Calculated properties

β-zirconium monosilicide (#63), +2.4% strain applied along the [010] axis
functional: hybrid DFT (HSE06)
DOS within ~0.2 eV of EF: 0.218 states/eV per atom
mean carrier speed at the Fermi energy: 6.111 10⁵ m/s
total energy per atom referenced to zero strain: 9.903 meV atom⁻¹
uniaxial stress (tension positive): 7.322 GPa

PbGeSi₂O₈ (#71)
functional: DFT (r2SCAN)
softest optical mode frequency at q = 0 (negative if unstable): 87.04 cm-1

tantalum monoxide (#166)
functional: DFT (LDA)
softest optical mode frequency at q = 0 (negative if unstable): 193.1 cm-1

ordered Mg₀.₂₅Zn₀.₇₅S (#6)
functional: DFT (PBEsol)
volume: 20.0 Å^3/atom

strontium aluminum tantalate (#87), lattice parameters set to Sr₂AlBiO₆ values
functional: hybrid DFT (HSE06)
remark: doubtful; without LO-TO splitting
ω_max(Γ): 823 cm-1

MgBe₅S₂Te₄ (#156), +3% strain applied along the [0001] axis
functional: DFT (r2SCAN)
remark: without LO-TO splitting
ω_max(Γ): 580 cm-1

ordered In₀.₅Al₁.₅O₃ (#8)
functional: SevenNet-0 (machine-learned potential)
Hill-averaged shear modulus GH: 67.31 GPa
polycrystalline Young's modulus (Hill): 176.3 GPa
Poisson's ratio νH in the Hill approximation: 0.310
isotropic aggregate VP: 7.402 km s⁻¹
transverse acoustic velocity vT in polycrystalline form: 3.887 km s⁻¹
ΘD (elastic): 584.2 K

Pb3Sn3Se2Te4 (C2/m), -1.5% biaxial strain in the (010) plane
functional: hybrid DFT (HSE06)
calculated energy band gap: 0.35 eV